Relaxed structures from a DFT study of a free-standing 0.57 nm diameter [010] nanowire of Ni2Si (Pnma); 9 atoms per repeat

They can include metastable forms, forms that only their symmetry keeps from distorting, and reference structures, such as a clean host or a free molecule. Many lattices were held, and may come from another functional.

A wire (6 Ni and 3 Si atoms, spin-polarized), relaxed in r2SCAN:
9
Lattice="3.6987 0 0 0 16.1 0 0 -8.05 13.943" pbc="T F F"
Ni 2.774 2.871 5.282
Si 2.774 5.186 5.549
Ni 0.925 3.933 6.191
Ni 0.925 1.672 6.571
Ni 0.925 6.187 6.554
Si 2.774 2.551 7.515
Ni 2.774 4.904 7.805
Ni 0.925 3.337 8.54
Si 0.925 5.585 8.736
